1. Fe1 Pt2 (10-10) surface (#194), slab thickness = 14.9 Å: DFT-PBEsol surface formation energy 2.03 J/m^2
2. spinel copper thiochromite, substitutional Li impurity at the Cu site (Li_Cu), substituted fraction x = 1/4: DFT-PBEsol D(E) averaged from about 0.4 eV below to about 0.4 eV above E_F 0.444 states/eV per atom, spin polarisation of the electronic states near the Fermi level 83.10 %, total magnetic moment per cell 20.08 μ_B, highest spin magnetic moment among all atomic sites 2.635 μ_B
3. Co5 Ru2, thin (0001)-oriented layer, ~14 Å thick ({111} of the parent cubic lattice), outermost Ru replaced by Ir: DFT (LDA) magnetic moment 1.24 μ_B/atom
4. Ba2 P1 Pd6 Si1 (#166), neutral Si-on-Pd antisite defect (Si_Pd), 30-atom supercell: DFT (r2SCAN) mean radial displacement of the defect's first coordination shell (positive outward) -0.162 Å, largest atomic shift in the host crystal 0.295 Å
5. CuNi2AlTe4 (I-4): DFT (r2SCAN) formation energy -0.21 eV per atom
6. Bi2O2Te (I4/mmm), Br substituting for Te, 1 in 5: hybrid DFT (HSE06) computed largest energy gap near the Fermi level 0.742 eV, computed E_gap (HOMO-LUMO) 0.000 eV
7. Al3 N8 Sc5 (#166), substitutional As impurity at the N site (As_N) (site 3 of 4), with 3.12% arsenic: hybrid DFT (HSE06) computed largest energy gap near the Fermi level 0.746 eV, computed E_gap (HOMO-LUMO) 0.746 eV
8. BaLa2Co (R3m), (11-20) surface, 4.1 Å film: DFT-PBEsol average nearest-neighbour interatomic distance 2.747 Å, film thickness t from the outermost nuclear positions 3.836 Å, shortest nearest-neighbor distance 2.599 Å
9. Ni7 Pt3 (110) surface (#25), slab thickness = 8.4 Å: N12 work function φ 4.96 eV
10. Ge4 Si1 Sn1 (#6), neutral Si-on-Sn antisite defect (Si_Sn) (next to 4 Ge), 24-atom supercell: hybrid DFT (HSE06) D(E) averaged from about 0.4 eV below to about 0.4 eV above E_F 0.017 states/eV per atom
11. Ba2 Mg1 Si2 Sr1 (#26): MACE-MPA-0 (machine-learned potential) volume 31.5 Å3/atom
12. Cu2 K1 Na1 Te2 (11-20) surface (#164), slab thickness = 8.8 Å: DFT-PBEsol surface formation energy 0.45 J/m^2
13. Cd2 Hg1 Se2 Te1 (#156): r²SCAN+D3(BJ) formation energy -0.51 eV per atom
14. Ag1 Sn1 Y1, thin (10-10)-oriented layer, t ≈ 8 Å, outermost Ag atoms replaced with Au: DFT-PBEsol D(E) averaged from about 0.2 eV below to about 0.2 eV above E_F 0.625 states/eV per atom
15. Al1 N1 Zr3 (110) surface (#63), slab thickness = 12.8 Å: DFT (r2SCAN) D(E) averaged from about 0.2 eV below to about 0.2 eV above E_F 0.736 states/eV per atom
16. Ag6 Mg1 Rh2 Sc7 (#107): r²SCAN+rVV10 volume 18.6 Å3/atom
17. Sr2GaSbP (P21/m), (010) surface, 4.4 Å film: MACE-MPA-0 (machine-learned potential) surface formation energy 0.56 J/m^2
18. Au8Ag2InSn (C2/m): N12 D(E) averaged from about 0.4 eV below to about 0.4 eV above E_F 0.272 states/eV per atom, energy relative to the composition-weighted average of Au4AgIn and Au4AgSn in their C2/m forms -0.228 meV/atom
19. Ni5 Pd2 Pt2 (#12): optPBE-vdW D(E) averaged from about 0.2 eV below to about 0.2 eV above E_F 1.576 states/eV per atom, spin polarisation of the electronic states near the Fermi level -65.27 %, highest spin magnetic moment among all atomic sites 0.754 μ_B
20. Ir1 Mn2 Si1 (#216): DFT (r2SCAN) magnetic moment 1.96 μ_B/atom
21. Hf1 Nb1 Ta1 (#156), neutral Nb-on-Ta antisite defect (Nb_Ta), 27-site supercell, all Δμ = 0 relative to the elemental phases: MACE-MPA-0 (machine-learned potential) defect formation energy -0.09 eV
22. Ge4 Ru2 Y3 (010) surface (#12), slab thickness = 6.4 Å: DFT (r2SCAN) average nearest-neighbour interatomic distance 2.590 Å, film thickness t from the outermost nuclear positions 4.578 Å, shortest nearest-neighbor distance 2.347 Å
23. Hf1 Zn4 Zr1 (#216): OFR2 D(E) averaged from about 0.4 eV below to about 0.4 eV above E_F 0.955 states/eV per atom
24. Ca3 Sr1 Zn8 (#156): r²SCAN+SOC D(E) averaged from about 0.4 eV below to about 0.4 eV above E_F 0.436 states/eV per atom